First-principles data

compound  system  method  remark  mean travel of the anions relative to the cations [Å]  effective charge of an anion over its travel [e]
o-Hf0.5Zr0.5O2 (Pca2₁, polar)  (001) layer under equibiaxial strain of +2%, one Hf16Zr16O64 special quasi-random cell, domain-wall-free switching through Pbcm with oxygen displaced across the cation layers  r2SCAN+rVV10  -  0.723  -2.09
ZrO2 in the polar orthorhombic Pca2_1 structure with Al replacing 3.12% and Gd replacing 3.12% of the cations, charge-balanced by vacancies on 1.56% of the O sites  zero stress, single Zr30AlGdO63 SQS, homogeneous polarization switching via the tetragonal phase  r2SCAN+rVV10  -  0.482  -1.96
polar orthorhombic Hf0.5Zr0.5O2 (space group Pca2_1) with 3.12% of the cations replaced by Ga and 3.12% by Ta  zero pressure, single Hf15Zr15GaTaO64 SQS realization, uniform (no nucleation or domain walls) switching via Pbcm with through-plane O displacement past the cations  r2SCAN+rVV10  -  0.715  -2.03
Sc-doped polar orthorhombic HfO2 (Pca2₁) with Sc on 12.5% of cation sites and charge-compensating vacancies on 3.12% of O sites  zero stress, single Hf28Sc4O62 SQS, homogeneous polarization switching via the tetragonal phase  r2SCAN+rVV10  -  0.471  -1.95
polar orthorhombic (Pca21) HfO2 with Sn on 3.12% of the cation sites and uncompensated vacancies on 1.56% of the O sites  stress-free, one quasi-random Hf31SnO63 cell, uniform polarization reversal through the tetragonal structure  r2SCAN+rVV10  -  0.526  -2.00
polar orthorhombic (Pca21) Hf0.5Zr0.5O2 with Ce on 6.25% of the cation sites  (111) layer under equibiaxial strain of -3%, one Hf15Zr15Ce2O64 special quasi-random cell, domain-wall-free switching through Pbcm with oxygen displaced across the cation layers  r2SCAN+rVV10  -  0.662  -2.03
polar orthorhombic (Pca21) HfO2 with Al on 6.25% of the cation sites and F on 3.12% of the anion sites  zero pressure, single Hf30Al2O62F2 SQS realization, uniform (no nucleation or domain walls) switching via Pbcm with through-plane O displacement past the cations  r2SCAN+rVV10  -  0.752  -1.97
polar orthorhombic (Pca21) Hf0.5Zr0.5O2 with Ta on 3.12% of the cation sites and N on 1.56% of the anion sites  zero pressure, single Zr16Hf15TaO63N SQS realization, uniform (no nucleation or domain walls) switching via Pbcm with through-plane O displacement past the cations  r2SCAN+rVV10  -  0.691  -2.03
polar orthorhombic (Pca21) Hf0.5Zr0.5O2 with Ce on 25% of the cation sites  zero stress, single Hf12Zr12Ce8O64 SQS, homogeneous polarization switching via the tetragonal phase  r2SCAN+rVV10  -  0.454  -1.94
polar orthorhombic Hf0.5Zr0.5O2 (space group Pca2_1) with 3.12% of the cations replaced by In and 3.12% by Ta  zero pressure, single Hf15Zr15InTaO64 SQS realization, uniform (no nucleation or domain walls) switching via Pbcm with through-plane O displacement past the cations  r2SCAN+rVV10  -  0.694  -2.03
polar orthorhombic (Pca21) Hf0.5Zr0.5O2 with Ge on 3.12% of the cation sites and uncompensated vacancies on 3.12% of the O sites  stress-free, one quasi-random Zr16Hf15GeO62 cell, uniform polarization reversal through the tetragonal structure  r2SCAN+rVV10  -  0.514  -2.02
orthorhombic Pca2_1 HfO2 doped with Sn on 6.25% of the cation sites, with uncompensated vacancies on 3.12% of the O sites  zero stress, single Hf30Sn2O62 SQS, homogeneous polarization switching via the tetragonal phase  r2SCAN+rVV10  the tetragonal structure is distorted  0.479  -2.05